| Crystal | Symmetry | System | Theory | Calculated band gap [eV] | measured |
|---|---|---|---|---|---|
| SrPd₂SnP (strontium palladium tin phosphide) | I4mm | (001) biaxial strain, ε = +2.4% | PBEsol | 0.0 | - |
| Sn₃Ge₇Si₂ | Cm | (010) biaxial strain, ε = +2% | SCAN | 0.0 | - |
| Zn₂Ge₂PAs₃ | Fmm2 | - | HSE06 | 0.3 | - |
| Ti7Mo | P4/mmm | - | MS0 | 0.0 | - |
| LiScPdNi intermetallic | F4̄3m | keeping the MgScPdNi lattice | LDA | 0.0 | - |
| Pb₂Hg₂ZnSe₅ (lead mercury zinc selenide) | I4̄m2 | keeping the Cd₂Hg₂ZnSe₅ lattice | HSE06 | 1.2 | - |
| GaNbO4 | C2/m | - | r2SCAN | 4.0 | - |
| Hf₂PdN (hafnium palladium nitride) | Cmcm | - | HSE12s | 0.0 | - |
| TiCuGa₂ intermetallic | Cmcm | - | LDA | 0.0 | - |
| Cd₄ZnSe₅ (cadmium zinc selenide) | I4̄ | (001) biaxial strain, ε = -2.4% | SCAN0 | 2.4 | - |
| δ-Ni₂Si | - | +1% strain applied along the [010] axis | HSE06 | 0.0 | unstrained Ni2Si (Pnma): band gap 0 eV (metallic, no gap) |
| Si₃O₄ | P2₁/c | - | r2SCAN+rVV10 | 0.2 | - |
| InAl₇As₇Bi | Cm | - | GW (G₀W₀@r2SCAN) | 1.4 | - |
| Na₃Al₃Ga₂N₆ (sodium aluminum gallium nitride) | P6̄ | - | PBEsol | 0.0 | - |
| Sc₂NbB₆ (scandium niobium boride) | P6/mmm | shear strain of +3.6% between the [112̄0] and [11̄00] directions | r2SCAN | 0.0 | - |
| C₆H₈I₄Hg₂N₂ | P1̄ | pressurized to 4 GPa | HSE06+D3 | 2.7 | - |
| In₂ZnGeN₄ | I4̄2m | - | PBEsol | 0.4 | - |
| Cd₃HgZn₃S₇ (cadmium mercury zinc sulfide) | R3m | - | HSE06 | 1.7 | - |
| BaTiAs₂ (barium titanium arsenide) | Cmcm | - | HSE12 | 0.0 | - |
| CdSiAs₂ | Ama2 | - | WC | 0.0 | CdSiAs2 (chalcopyrite, I-42d): band gap 1.55 eV (298 K, direct) |
| C2F6Se | P21/m | - | HSE06+D3 | 4.4 | - |
| LaLuAl2O6 | P-3m1 | at 5 GPa | HSE06 | 5.2 | - |
| C₄H₁₂Br₄FeP | F4̄3m | - | HSE06+D3 | 3.2 | - |
| C40 CrSi₂ | - | - | optB88-vdW+SOC | 0.4 | band gap 0.3 eV (approximate) |